| Crystal | Symmetry | Method | net spin moment [μB/atom] |
|---|---|---|---|
| Bi4O4TeCl | Cmmm, orthorhombic | r2SCAN+rVV10 | 0.0 |
| CsBrF4 | P4/mmm, tetragonal | HSE06 | 0.0 |
| MgFe3O10P2 | P21/m, monoclinic | r2SCAN+U | 0.0 |
| CoGeWO6 | P42nm, tetragonal | r2SCAN+U | 0.0 |